DFT results

chalcopyrite cadmium tin diarsenide (space group I-42d), Cu_Cd defect, 1 in every 8 substituted; r2SCAN; energy of substitution: 0.95 eV
CoPtNi2Al4 (space group P4mm), (110)-oriented surface, 10.2 Å thick film; HSE06; net spin moment: 0.19 μB per atom
ZrTaSe2Te2 (space group P-3m1), neutral Ta_Te defect, cell size N_atoms = 24; HISS; average DOS within approximately ±0.4 eV of the Fermi level: 0.324 states/eV per atom
Zr6NbRh5 (space group C2/m), Mn substituting for Zr (next to 2 Nb and 6 Rh), 1 in 12; SevenNet-l3i5 (machine-learned potential); energy of substitution: 0.79 eV
Ga4Al3As7 (space group Imm2), P substituting for As (site 4 of 7), 1 in 14; SOGGA; calculated maximum bandgap in the neighbourhood of the Fermi energy: 1.032 eV; calculated HOMO-LUMO energy gap ΔE_HL: 1.032 eV
Hf2ZrRh (space group P4/mmm); r²SCAN+SOC; average DOS within approximately ±0.4 eV of the Fermi level: 0.943 states/eV per atom
TeSO4 (space group Ima2), (010)-oriented surface, 12.3 Å thick film; BEEF-vdW; VBM depth below vacuum: 7.46 eV
Ga6AlN7 (space group Cm), neutral N interstitial, 28-atom cell; r2SCAN; largest displacement of a host atom: 0.746 Å